{"formula": "HfCrRuAl", "sg": "F-43m", "case": "neutral Ru vacancy, 32-atom cell", "xc": "r2SCAN", "mean outward displacement of first-shell atoms from the defect site [angstrom]": -0.048, "maximum displacement of a host atom from its unrelaxed position [angstrom]": 0.127}
{"formula": "monoclinic Sn4Si4CGe7", "sg": "Pm", "case": "neutral silicon vacancy (site 3 of 4), 32-atom cell, from the pure elements", "xc": "r2SCAN", "defect formation energy [eV]": 1.44}
{"formula": "orthorhombic La3NbO7", "sg": "Cmcm", "case": "scandium replacing lanthanum (4-fold site), 1 in 12", "observed": "undoped La3NbO7 (phase not stated): band gap 3.9 eV (powder)", "xc": "PBE0", "calculated widest band gap in the vicinity of the Fermi level [eV]": 5.128, "calculated ε(lowest unoccupied) − ε(highest occupied) [eV]": 5.128}
{"formula": "Zr4AlC3", "sg": "P63/mmc", "case": "neutral C vacancy (site 1 of 2), 48-atom cell", "xc": "r2SCAN", "mean outward displacement of first-shell atoms from the defect site [angstrom]": 0.102, "maximum displacement of a host atom from its unrelaxed position [angstrom]": 0.103}
{"formula": "monoclinic LiMgCl2Br", "sg": "P2_1/m", "case": "(010) surface, 11.3 Å film", "xc": "PET-OMat-S+D3(BJ) (machine-learned potential)", "γ_surf [J/m²]": 0.40}
{"formula": "triclinic BiNbO4", "case": "molybdenum replacing niobium (site 2 of 2), 1 in 4", "xc": "r2SCAN", "ΔE_sub [eV]": 3.48}
{"formula": "Pd5Al6", "sg": "C2/m", "xc": "HSE06", "average DOS within approximately ±0.4 eV of the Fermi level [states/eV per atom]": 0.258}
{"formula": "AuCu3In", "sg": "C2/c", "case": "Pb substituting for In, 1 in 6", "xc": "HSE06", "remark": "doubtful: it includes the strain energy of another functional's geometry", "ΔE_sub [eV]": 0.91}
{"formula": "tetragonal SrRh2B2N", "sg": "I4/mmm", "case": "neutral boron-on-nitrogen antisite defect, 30-atom cell, from the pure elements", "xc": "r2SCAN", "defect formation energy [eV]": 3.22}
{"formula": "monoclinic Zr2CoGa", "sg": "P2_1/m", "case": "(110) surface, 9.1 Å film", "xc": "r2SCAN+rVV10", "calculated electronic band gap [eV]": 0.00}
{"formula": "rhombohedral ZrPd4Al3", "sg": "R-3m", "case": "(10-10) surface, 6.3 Å film", "xc": "HSEsol", "remark": "doubtful: it includes the strain energy of another functional's geometry", "γ_surf [J/m²]": 1.82}
{"formula": "orthorhombic SrCaMgPAs", "sg": "Cmc2_1", "case": "neutral arsenic vacancy, 60-atom cell, from the pure elements", "xc": "r2SCAN", "defect formation energy [eV]": 4.55}
{"formula": "rhombohedral Ba3Ta2O8", "sg": "R-3m", "case": "zirconium replacing tantalum, 1 in 4", "xc": "r2SCAN", "total magnetization of the cell [Bohr magnetons]": 1, "highest spin magnetic moment among all atomic sites [Bohr magnetons]": 0.225}
{"formula": "orthorhombic Ag14SnGe", "sg": "Amm2", "case": "neutral silver vacancy (site 4 of 7), 32-atom cell", "xc": "HISS", "average DOS within approximately ±0.4 eV of the Fermi level [states/eV per atom]": 0.243}
{"formula": "tetragonal MoRh", "sg": "P4/mmm", "case": "(110) surface, 7.7 Å film", "xc": "r2SCAN", "average DOS within approximately ±0.2 eV of the Fermi level [states/eV per atom]": 1.053}
{"formula": "monoclinic Nb2W2Mo3", "sg": "C2/m", "case": "(100) surface, 9.9 Å film", "xc": "vdW-DF-cx", "E_vac − EF [eV]": 3.63}
{"formula": "monoclinic LiAg3Ru2O6", "sg": "C2/m", "case": "(010) surface, 8.9 Å film", "xc": "r2SCAN", "E_vac − EF [eV]": 4.87}
{"formula": "tetragonal Cs2AlH4F", "sg": "P4/mmm", "xc": "LDA", "remark": "doubtful: it includes the strain energy of another functional's geometry", "alloy formation enthalpy from the P4/mmm parent compounds Cs2AlF5 and Cs2AlH5 [meV/atom]": 25.86}
{"formula": "rhombohedral Sc2GeS", "sg": "R-3m", "xc": "r2SCAN", "mean atomic volume [Å³ per atom]": 19.5}
{"formula": "Fe6GaAl", "sg": "P4/mmm", "case": "Ni substituting for Fe (next to 4 Al and 8 Fe), 16.7% Ni", "xc": "rVV10", "average DOS within approximately ±0.4 eV of the Fermi level [states/eV per atom]": 0.780, "spin polarization near EF [%]": -40.37, "total magnetization of the cell [Bohr magnetons]": 11.66, "highest spin magnetic moment among all atomic sites [Bohr magnetons]": 2.337}
{"formula": "Hf2CoAl8", "sg": "P4/mmm", "case": "neutral Al vacancy (site 2 of 3), 33-atom cell", "xc": "HSE12", "average DOS within approximately ±0.4 eV of the Fermi level [states/eV per atom]": 0.263}
{"formula": "tetragonal Mn2CoAl", "sg": "P4mm", "case": "(110) surface, 4.0 Å film", "xc": "PBEsol+SOC", "average DOS within approximately ±0.2 eV of the Fermi level [states/eV per atom]": 0.973, "highest spin magnetic moment among all atomic sites [Bohr magnetons]": 3.469, "largest orbital moment magnitude on any atom [Bohr magnetons]": 0.061}
{"formula": "Bi2Sb2Ga2Te9", "sg": "C2/m", "case": "sheet, 1 layer", "xc": "HSE06", "remark": "doubtful: this k-mesh is coarse for a metal", "VBM depth below vacuum [eV]": 5.14}
{"formula": "tetragonal Ni2Pd4AgBi", "sg": "P4/mmm", "xc": "r2SCAN", "ρ [g cm⁻³]": 11.62, "mean nearest-neighbor separation [angstrom]": 2.775, "unit cell dimension a [angstrom]": 5.604, "cell parameter along the c axis [angstrom]": 3.912, "avg. distance from Pd to its 12 NNs [angstrom]": 2.790, "avg. distance from Ni to its 12 NNs [angstrom]": 2.790}